compound & case & method & remark & Morse estimate of the anharmonic vibrational wave number [1/cm] \\
\hline
(101)-oriented alpha-cristobalite SiO₂ with 4.9 Q3 Si-OH surface sites per nm² & band of the O-H stretch of hydrogen-bonded OH bonded to Hf and Si (one mode per cell) at the reacting site before the step O-HfBr3* + NH3 → O-HfBr2(NH2)* + HBr (earlier: HfBr4 binds at O-H and loses Br as HBr), cell area 1.6 nm² & r2SCAN+rVV10 & such values missed their lab check in r2SCAN+rVV10; rough for a hydrogen-bonded group & 3296 \\